First-principles data

When tetragonal NiHfSiAs (#129) is calculated with DFT (PBEsol), the volume is 15.0 Å³/atom. We ran DFT (LDA) on trigonal Pb3SSe2 (#164) and found that its lowest optical phonon at the zone centre (negative if imaginary) is -39.21 cm⁻¹. We ran mBJ on CS2 (Cmce) and found that its onset of strong absorption (10 per μm) is 4.020 eV, its reflectance at 589 nm is 11.53 %, its refractive index at 589 nm is 2.028, its extinction coefficient at 589 nm is 0.000, its refractive index at 193 nm is 0.886 and its extinction coefficient at 193 nm is 0.000. When monoclinic BiCoCa2O6 (#12) is calculated with DFT (r2SCAN), the formation energy is -1.97 eV/atom.